First-principles data

non-crystalline InGaZnO4, O atom (bonded to 2 In and 1 Ga; 3.17 Å from the defect) at an O vacancy holding one H (charge -1; as H on metal; the missing O was bonded to 2 In and 1 Ga; nearest metals In at 1.9 Å, In at 2.5 Å, Ga at 3.1 Å, Ga at 3.7 Å and Ga at 3.8 Å)
functional: LAK on r2SCAN geometries
remark: such values missed their lab check; a learned potential made the glass; it may ionize in a larger cell; metals trap two of the electrons, and in HSE06 such forms are almost never as stable as charge +1
quadrupole coupling C_Q of ¹⁷O: 3.97 MHz